According to DFT-HSE06, zinc hopping between interstitial positions in theta-Al2O3 (path: the lowest for long-range travel along one line, charge 0) (remark: a rival form or path lies close; not checked against measurements) has a migration volume (positive if pressure raises the barrier) of 4.5 Å³, a slope of the migration barrier with tensile biaxial strain in the (001) plane of -73 meV/% and a slope of the migration barrier with tensile strain under uniaxial stress along [100] of -40 meV/%. According to DFT-PBEsol, platinum hopping between interstitial positions in A-type La2O3 (path: the lowest for long-range travel within one plane, charge 0) (remark: a rival form or path lies close; not checked against measurements) has a migration volume (positive if pressure raises the barrier) of -3.3 Å³, a slope of the migration barrier with tensile biaxial strain in the (001) plane of 23 meV/%, a slope of the migration barrier with tensile strain under uniaxial stress along [100] (minimum over orientations) of -35 meV/% and a slope of the migration barrier with tensile strain under uniaxial stress along [100] (maximum over orientations) of 41 meV/%. At the DFT-PBEsol level, helium hopping between interstitial positions in hcp Ti (path: the lowest for long-range travel) (remark: a rival form or path lies close; this method missed its lab check) shows a migration volume (positive if pressure raises the barrier) of 0.2 Å³, a slope of the migration barrier with tensile biaxial strain in the (001) plane of -1 meV/%, a slope of the migration barrier with tensile strain under uniaxial stress along [100] (minimum over orientations) of -28 meV/% and a slope of the migration barrier with tensile strain under uniaxial stress along [100] (maximum over orientations) of 14 meV/%. According to DFT-PBEsol, In migration by the vacancy mechanism in hcp Co (P63/mmc) (path: the lowest for long-range travel, on Co's site, paired with a vacancy of Co) (remark: a rival form or path lies close; the same calculation in RPBE missed its lab check) has a migration volume (positive if pressure raises the barrier) of 1.7 Å³, a slope of the migration barrier with tensile biaxial strain in the (001) plane of -14 meV/%, a slope of the migration barrier with tensile strain under uniaxial stress along [100] (minimum over orientations) of -44 meV/% and a slope of the migration barrier with tensile strain under uniaxial stress along [100] (maximum over orientations) of 57 meV/%. At the RPBE level, helium hopping between interstitial positions in Nb (path: the lowest for long-range travel) (remark: an unconfirmed saddle; the same calculation in PBEsol missed its lab check) shows a migration volume (positive if pressure raises the barrier) of 0.4 Å³, a slope of the migration barrier with tensile biaxial strain in the (110) plane (minimum over orientations) of -6 meV/%, a slope of the migration barrier with tensile biaxial strain in the (110) plane (maximum over orientations) of 6 meV/%, a slope of the migration barrier with tensile strain under uniaxial stress along [100] (minimum over orientations) of -2 meV/% and a slope of the migration barrier with tensile strain under uniaxial stress along [100] (maximum over orientations) of 1 meV/%.